{"compound": "Mg₃ZnZr₄Rh₄", "space_group": "I4mm, No. 107", "method": "PBEsol", "longitudinal acoustic velocity (polycrystalline average) [km/s]": 4.955, "transverse wave speed cT in a polycrystalline solid [km/s]": 2.778, "Debye temperature derived from elastic moduli [K]": 356.5}
{"compound": "Zr₆PtPd", "space_group": "Pm3̄, No. 200", "method": "MACE-MPA-0 (machine-learned potential)", "longitudinal acoustic velocity (polycrystalline average) [km/s]": 4.452, "transverse wave speed cT in a polycrystalline solid [km/s]": 1.847, "Debye temperature derived from elastic moduli [K]": 227.5}
{"compound": "Ni₂AuIn₃", "space_group": "Cmmm, No. 65", "method": "PBEsol", "longitudinal acoustic velocity (polycrystalline average) [km/s]": 4.172, "transverse wave speed cT in a polycrystalline solid [km/s]": 2.133, "Debye temperature derived from elastic moduli [K]": 269.5}
{"compound": "TiAuAl", "space_group": "F4̄3m, No. 216", "method": "PET-OMAD-S (machine-learned potential)", "longitudinal acoustic velocity (polycrystalline average) [km/s]": 5.189, "transverse wave speed cT in a polycrystalline solid [km/s]": 2.817, "Debye temperature derived from elastic moduli [K]": 354.4}
{"compound": "Nb₂Ir₃Pt₃", "space_group": "Fmmm, No. 69", "method": "PBEsol", "longitudinal acoustic velocity (polycrystalline average) [km/s]": 5.321, "transverse wave speed cT in a polycrystalline solid [km/s]": 2.940, "Debye temperature derived from elastic moduli [K]": 395.5}
{"compound": "InGa₃Al₂N₆", "space_group": "Cm, No. 8", "method": "PBEsol", "longitudinal acoustic velocity (polycrystalline average) [km/s]": 7.504, "transverse wave speed cT in a polycrystalline solid [km/s]": 4.170, "Debye temperature derived from elastic moduli [K]": 609.0}
{"compound": "CaLiYIn", "space_group": "F4̄3m, No. 216", "method": "SevenNet-l3i5 (machine-learned potential)", "longitudinal acoustic velocity (polycrystalline average) [km/s]": 3.878, "transverse wave speed cT in a polycrystalline solid [km/s]": 1.949, "Debye temperature derived from elastic moduli [K]": 216.5}
{"compound": "InGaAlSb₃", "space_group": "Cm, No. 8", "method": "r²SCAN", "longitudinal acoustic velocity (polycrystalline average) [km/s]": 4.183, "transverse wave speed cT in a polycrystalline solid [km/s]": 2.388, "Debye temperature derived from elastic moduli [K]": 251.3}
{"compound": "MgZnCd2Te4", "space_group": "Pm", "method": "LDA+U", "longitudinal acoustic velocity (polycrystalline average) [km/s]": 3.482, "transverse wave speed cT in a polycrystalline solid [km/s]": 1.694, "Debye temperature derived from elastic moduli [K]": 179.9}
{"compound": "BaAg₂HfSe₃S", "space_group": "P1, No. 1", "method": "r²SCAN", "longitudinal acoustic velocity (polycrystalline average) [km/s]": 2.811, "transverse wave speed cT in a polycrystalline solid [km/s]": 1.358, "Debye temperature derived from elastic moduli [K]": 150.2}
{"compound": "zinc-blende InP", "space_group": "F-43m", "method": "PET-OMAD-S (machine-learned potential)", "longitudinal acoustic velocity (polycrystalline average) [km/s]": 4.709, "transverse wave speed cT in a polycrystalline solid [km/s]": 2.577, "Debye temperature derived from elastic moduli [K]": 291.0, "measured": "longitudinal speed of sound 5.13 km/s (zincblende, 300 K), transverse speed of sound 3.1 km/s (zincblende, 300 K), Debye temperature 321 K (zincblende, 300 K)"}
{"compound": "Ti₆Nb₂CN", "space_group": "Fm3̄m, No. 225", "method": "HSE06", "longitudinal acoustic velocity (polycrystalline average) [km/s]": 7.337, "transverse wave speed cT in a polycrystalline solid [km/s]": 4.025, "Debye temperature derived from elastic moduli [K]": 546.8}
{"compound": "TaNb₃Au", "space_group": "Cmmm, No. 65", "method": "PBEsol", "longitudinal acoustic velocity (polycrystalline average) [km/s]": 4.515, "transverse wave speed cT in a polycrystalline solid [km/s]": 1.962, "Debye temperature derived from elastic moduli [K]": 254.9}
{"compound": "Sc₃BSn", "space_group": "Pm3̄m, No. 221", "method": "PET-OMAD-S (machine-learned potential)", "longitudinal acoustic velocity (polycrystalline average) [km/s]": 6.238, "transverse wave speed cT in a polycrystalline solid [km/s]": 3.898, "Debye temperature derived from elastic moduli [K]": 475.1}
{"compound": "BaSr₃Pd₄Ag₂", "space_group": "C2, No. 5", "method": "PBEsol", "longitudinal acoustic velocity (polycrystalline average) [km/s]": 3.562, "transverse wave speed cT in a polycrystalline solid [km/s]": 1.785, "Debye temperature derived from elastic moduli [K]": 206.4}
{"compound": "Ba₄TlIn₃Sb₄", "space_group": "Cm, No. 8", "method": "r²SCAN", "longitudinal acoustic velocity (polycrystalline average) [km/s]": 3.142, "transverse wave speed cT in a polycrystalline solid [km/s]": 1.817, "Debye temperature derived from elastic moduli [K]": 178.3}
{"compound": "YScSeS", "space_group": "Cm, No. 8", "method": "PBEsol", "longitudinal acoustic velocity (polycrystalline average) [km/s]": 5.808, "transverse wave speed cT in a polycrystalline solid [km/s]": 3.343, "Debye temperature derived from elastic moduli [K]": 406.0}
{"compound": "Co4P4SeS3", "space_group": "R3", "method": "PBEsol", "longitudinal acoustic velocity (polycrystalline average) [km/s]": 7.849, "transverse wave speed cT in a polycrystalline solid [km/s]": 4.840, "Debye temperature derived from elastic moduli [K]": 675.3}
{"compound": "KNa₂P", "space_group": "Fm3̄m, No. 225", "method": "SevenNet-l3i5+D3(BJ) (machine-learned potential)", "longitudinal acoustic velocity (polycrystalline average) [km/s]": 4.765, "transverse wave speed cT in a polycrystalline solid [km/s]": 2.754, "Debye temperature derived from elastic moduli [K]": 324.6}
{"compound": "ScBiAl₂O₆", "space_group": "R3, No. 146", "method": "r²SCAN", "longitudinal acoustic velocity (polycrystalline average) [km/s]": 6.954, "transverse wave speed cT in a polycrystalline solid [km/s]": 3.995, "Debye temperature derived from elastic moduli [K]": 605.1}
{"compound": "SnSi₄Ge₃C₂", "space_group": "Imm2, No. 44", "method": "PET-MAD-S 1.6 (machine-learned potential)", "longitudinal acoustic velocity (polycrystalline average) [km/s]": 6.449, "transverse wave speed cT in a polycrystalline solid [km/s]": 3.704, "Debye temperature derived from elastic moduli [K]": 473.9}
{"compound": "CaPdCu4", "space_group": "F-43m", "method": "PET-OMAD-S (machine-learned potential)", "longitudinal acoustic velocity (polycrystalline average) [km/s]": 4.646, "transverse wave speed cT in a polycrystalline solid [km/s]": 2.381, "Debye temperature derived from elastic moduli [K]": 328.8}
{"compound": "InGaAl₂Sb₄", "space_group": "Cm, No. 8", "method": "PBEsol", "longitudinal acoustic velocity (polycrystalline average) [km/s]": 4.169, "transverse wave speed cT in a polycrystalline solid [km/s]": 2.334, "Debye temperature derived from elastic moduli [K]": 248.2}
{"compound": "CrMo2Pt6Zn3", "space_group": "Cmmm", "method": "PBEsol", "remark": "not the ground state", "longitudinal acoustic velocity (polycrystalline average) [km/s]": 4.848, "transverse wave speed cT in a polycrystalline solid [km/s]": 2.610, "Debye temperature derived from elastic moduli [K]": 358.0}